Simulation summary

## NiCu2Al3 (space group P4/mmm), (110) surface, 10.4 Å film
DFT (r2SCAN) results
work function: 4.66 eV

## WMo4S4Se6, As substituting for S (site 4 of 4) in a sheet, 25% As
TASK results
remark: doubtful
net spin moment of the cell: 0.091 μB
largest spin moment on one atom: 0.027 μB

## SrCaPd₂P₂ (strontium calcium palladium phosphide) (space group Pmm2)
DFT (PBEsol) results
volume: 20.4 Å³ per atom

## TaMn₂Ge (tantalum manganese germanide) (space group Fm-3m)
DFT (PBEsol) results
volume: 12.7 Å³ per atom

## intermetallic MgTi₂Ga₂ (space group P4/mbm), (101) face, 9.2 Å thin film
DFT (PBEsol) results
density of states within about 0.2 eV of the Fermi level: 0.860 states/eV per atom

## intermetallic VMo₁₁ (space group Immm)
DFT (PBEsol) results
lowest optical phonon at the zone centre (negative if imaginary): 147.1 cm⁻¹

## Ni₁₅Sn₄Sb (nickel tin antimonide) (space group P4/mmm)
HISS results
remark: doubtful: the average over energy may be far from the value at the Fermi level itself, and can even change the other way
density of states within about 0.4 eV of the Fermi level: 0.257 states/eV per atom

## intermetallic TaPd₆Cu₅ (space group Cmmm), (010) face, 11.8 Å thin film
DFT (r2SCAN) results
mean distance to the nearest neighbour: 2.596 Å
distance between the film's outermost nuclei: 9.866 Å
shortest distance between two atoms: 2.556 Å

## Mn3CoAl4 (space group P4/mmm), Cd substituting for Al (12-fold site), 1 in 16
r²SCAN+rVV10 results
substitution energy: 1.32 eV

## intermetallic WIrRh (space group P2₁/m), (010) face, 4.3 Å thin film
MACE-MPA-0 (machine-learned potential) results
remark: doubtful
surface energy: 2.41 J/m²

## Mg₂MnGaN₄ (magnesium manganese gallium nitride) (space group Pmn2₁), neutral Ga-on-Mn antisite defect (Ga_{Mn}), 32-site supercell, all Δμ = 0 relative to the elemental phases
hybrid DFT (HSE06) results
remark: doubtful: it includes the strain energy of another functional's geometry
defect formation energy: 1.38 eV

## GeS₂ (space group Fdd2)
HSEsol results
computed widest gap near the Fermi level: 3.506 eV
computed gap between filled and empty levels: 3.506 eV
measured: GeS2 (phase not stated): band gap 3.4 eV